DFT results

Calculations on CaCN2 [R-3m] with a search for surface states (r2SCAN) yield a theoretical band gap narrowing due to unoccupied surface states of 0.09 eV, a theoretical extension of filled surface states into the gap from the valence band edge of 0.06 eV and a theoretical energy range of the band gap covered by surface states of 0.15 eV.

Calculations on InAl₂N₃ [Cmc2₁] with a search for surface states (r2SCAN) (remark: may differ on a face or cut of like energy) yield a theoretical band gap narrowing due to unoccupied surface states of 0.68 eV, a theoretical extension of filled surface states into the gap from the valence band edge of 0.24 eV and a theoretical energy range of the band gap covered by surface states of 0.91 eV.